* Ag2SnSe3 [Fdd2], Mn substituting for Ag (site 1 of 3), 1 in 8: r²SCAN (remark: doubtful: the moment doesn't fit the electron count, so bands are partly filled on this k-mesh) M_tot per cell 4.223 μ_B, maximum local spin moment 4.221 μ_B